Calculated properties

Calculations on rhenium on the aluminum site in B3 AlAs with DFT-r2SCAN yield a r$_{min}$(Re–As), charge state q = +2 of 2.42 angstrom, a distance of the Re atom from the lattice site, charge +2 of 0.05 angstrom, a r$_{min}$(Re–As), charge state q = +1 of 2.43 angstrom, a distance of the Re atom from the lattice site, charge +1 of 0.04 angstrom, a r$_{min}$(Re–As), charge state q = 0 of 2.42 angstrom and a distance of the Re atom from the lattice site, charge 0 of 0.02 angstrom.